DFT results

Al₂SrBr₈ [P2/c, No. 13] by r2SCAN+rVV10 => electron mass (along c) 0.33 m_e, electron mass (along b) 0.40 m_e, electron mass (normal to the bc plane) 0.79 m_e
In₄AgMg₂Ca [R-3m, No. 166] by r2SCAN => interband ε2 (3 eV) 9.0, interband ε2 (5 eV) 2.2